DFT results

With DFT (r2SCAN), we obtain for ZnAl2 (P-3m1) a heat of formation of 0.0 eV atom⁻¹.

Calculations on Zr2CSe2 (P-3m1, #164) with r²SCAN+rVV10 yield a heat of formation of -1.2 eV atom⁻¹.